* NaNbMoO6 in P21: r2SCAN, an upper bound barrier height ΔE for switching the polarization from +P to −P 42.4 meV/atom
* Ag2InS2I in Cmc21: r2SCAN+rVV10, an upper bound barrier height ΔE for switching the polarization from +P to −P 88.3 meV/atom